Computed values

## TlTc(SO4)2 (space group R-3)
r2SCAN results
Tc magnetic moment: 1.23 μB